Computed values

According to r2SCAN+rVV10, polar orthorhombic (Pca21) Hf0.5Zr0.5O2 with Sc on 6.25% of the cation sites and compensating vacancies on 1.56% of the O sites (clamped to the polar phase's (111) plane at +3% biaxial strain, in its own lowest orientation, one quasi-random Hf15Zr15Sc2O63 cell) has an average QTAIM atomic charge of Sc of 2.12 e, an average QTAIM atomic charge of Hf of 2.73 e, an average QTAIM atomic charge of Zr of 2.69 e and an average QTAIM atomic charge of O of -1.36 e.